DFT results

C20H22F4O6S2 [C2, monoclinic] was studied in r2SCAN+rVV10, where its effective mass of electrons equals 4.60 m_0.
Na2SrP4O12 [P4/nbm] was studied in r2SCAN meta-GGA, where its effective mass of electrons equals 0.51 m_0.
Within r2SCAN+rVV10, Ca3Cu2O4I2 [I4/mmm, tetragonal] is found to have an effective mass of electrons of 1.10 m_0.
TlAsBr4 [C2/c, monoclinic] was studied in r2SCAN+rVV10, where its effective mass of electrons equals 0.48 m_0.
Within r2SCAN meta-GGA, α-cristobalite germanium(IV) oxide is found to have an effective mass of electrons of 0.46 m_0.
Al2SnOCl6 [P21/c] was studied in r2SCAN+rVV10, where its effective mass of electrons equals 4.20 m_0.
K3In2I5 [C2/m] was studied in r2SCAN+rVV10, where its effective mass of electrons equals 0.68 m_0.
Within r2SCAN+rVV10, Rb2HgZn2Se4 [C2/m, monoclinic] is found to have an effective mass of electrons of 0.31 m_0.